First-principles data

[HSE06 ΔSCF on r2SCAN geometries] InGaZnO₄ in a low-density amorphous state at 5.24 g/cm³, O atom (neighbours Ga at 1.84 Å (which has 4 O), Ga at 1.85 Å (4 O), In at 2.16 Å (5 O); 2.94 Å from the defect) at an O vacancy (charge 0; the missing O was bonded to 2 Ga and 1 Zn; nearest metals Zn at 1.4 Å, Ga at 1.7 Å, Ga at 2.8 Å, Ga at 3.6 Å and In at 3.7 Å) (remark: not checked against measurements; a learned potential made the glass): O 1s binding energy relative to the average for oxygen in the defect-free film = 0.69 eV